{"compound": "Ti4N4At3Br", "space_group": "Fmm2, no. 42", "method": "r2SCAN+SOC", "remark": "doubtful: it includes the strain energy of another functional's geometry", "enthalpy of formation [eV atom⁻¹]": -1.31}
{"compound": "Ag2CuAl", "space_group": "P4mm, no. 99", "method": "GGA-PBEsol", "enthalpy of formation [eV atom⁻¹]": -0.09}
{"compound": "ZrTaV10", "space_group": "C2/m, no. 12", "method": "r²SCAN", "enthalpy of formation [eV atom⁻¹]": 0.10}
{"compound": "Ti2MoCu", "space_group": "Fm-3m", "method": "LAK", "enthalpy of formation [eV atom⁻¹]": -0.09}